Task: estimate the TM result for W substituting for Cd in CdP2 [Pna21] (1 in 8) (remark: doubtful: it includes the strain energy of another functional's geometry).
Answer: substitutional energy 2.78 eV

Q: What does PET-OMat-S (machine-learned potential) give for a neutral vacancy on the Pd sublattice (site 3 of 5) in TaPd14Cu [#123] (32-atom supercell, elemental reference states)?
A: The formation energy E_f is 1.41 eV.

Q: What does TASK give for Bi substituting for Cd in CdSiP2 [#122] (1-in-10 replacement)?
A: The total spin magnetic moment of the cell is 0.990 μ_B and the max. atomic spin moment m_s is 0.262 μ_B.

Q: What does SevenNet-l3i5 (machine-learned potential) give for Zn2SiGeAs4 [#40]?
A: The transverse wave speed c_T in a polycrystalline solid is 2.056 km/s and the Debye temperature Θ_D from the average sound velocity is 241.5 K.

Task: estimate the r²SCAN result for Ni3AuSb8 [R-3].
Answer: density of electronic states g(E) within roughly 0.4 eV on either side of the Fermi level 0.370 states/eV per atom

Q: What does r²SCAN give for ZrTi3C2 [#164]?
A: The lattice parameter along the a axis is 6.244 angstrom and the cell parameter along the c axis is 5.096 angstrom.

Q: What does GGA-PBEsol give for Y2TaNbN4O2 [#5]?
A: The static dielectric constant ε_0 is 143.9.

Task: estimate the EAM (force field) result for NiCuAl3 [#160] (remark: doubtful: it relaxed to a cell whose proportions differ from the given one's by over 8%).
Answer: compression modulus 90 GPa

Q: What does PET-OMAD-S (machine-learned potential) give for the (110) surface plane of Ta2Mo3 [#123] (9.0 Å thick)?
A: The specific surface energy is 2.94 J m⁻².

Q: What does PBEsol+DMFT give for BaCrS2 [P4/nmm]?
A: The maximum long-time d-shell magnetic moment in the paramagnetic phase is 3.823 μ_B and the largest instantaneous d-shell magnetic moment is 3.958 μ_B.

Task: estimate the GGA-PBEsol result for AgNiS2 [#194].
Answer: density of electronic states g(E) within roughly 0.2 eV on either side of the Fermi level 0.605 states/eV per atom

Q: What does HSE give for the (110) surface plane of Nb5Ir4Pd [#123] (6.0 Å thick)?
A: The vacuum work function is 4.28 eV.

Q: What does SCAN+rVV10 give for the (11-20) surface plane of TiCoSi4 [#166] (9.0 Å thick)?
A: The vacuum work function is 4.59 eV.

Task: estimate the GGA-PBEsol result for the (001) surface of Pd2InSb [P21/c] (9.2 Å film).
Answer: average distance from each atom to its closest neighbor 2.640 angstrom, slab thickness between the outermost nuclei 8.361 angstrom and minimum interatomic distance 2.561 angstrom

Task: estimate the GGA-PBEsol result for Gd3GaO [#221].
Answer: cell volume per atom 20.8 Å^3/atom

Q: What does r²SCAN give for Zn substituting for Al in Sc2GaAlN4 [#10] (1-in-4 replacement)?
A: The lattice parameter along the a axis is 5.239 angstrom, the b is 3.093 angstrom, the cell parameter along the c axis is 5.359 angstrom, the ⟨d_NN⟩ (dopant site, 6-fold coordination) is 2.201 angstrom and the atomic volume change ΔΩ/Ω_0 is 1.062 %.

Task: estimate the PET-OMat-S (machine-learned potential) result for Zr3MoV2Si3 [#38].
Answer: heat of formation -0.67 eV per atom

Q: What does r2SCAN+D3(BJ) give for Hf2SnS4Se2 [#164]?
A: The lattice parameter along the a axis is 3.695 angstrom and the cell parameter along the c axis is 18.07 angstrom.

Task: estimate the r2SCAN+D3(BJ) result for Au substituting for Ta in 2Ha-TaSe2 (1-in-8 replacement).
Answer: substitutional energy 3.20 eV

Q: What does r2SCAN+SOC give for the (10-10) surface plane of HfRhGe [#189] (11.3 Å thick)?
A: The vacuum work function is 3.99 eV.

Q: What does LDA give for the (010) surface plane of PbSn5Te6 [#12] (20.1 Å thick)?
A: The conduction band minimum below the vacuum level is 4.58 eV.

Task: estimate the PBEsol+DMFT result for the (010) surface plane of LaVOSe2 [#12] (5.8 Å thick).
Answer: maximum long-time d-shell magnetic moment in the paramagnetic phase 2.933 μ_B and largest instantaneous d-shell magnetic moment 3.070 μ_B

Q: What does r²SCAN give for As substituting for S in Ba3SSe2 [#15] (1-in-6 replacement)?
A: The total spin magnetic moment of the cell is 1 μ_B.

Task: estimate the r²SCAN result for Co substituting for Al in MnAl [#221] (1-in-16 replacement).
Answer: density of electronic states g(E) within roughly 0.4 eV on either side of the Fermi level 0.503 states/eV per atom, spin polarization near the Fermi level -35.62 %, total spin magnetic moment of the cell 55.08 μ_B and max. atomic spin moment m_s 3.507 μ_B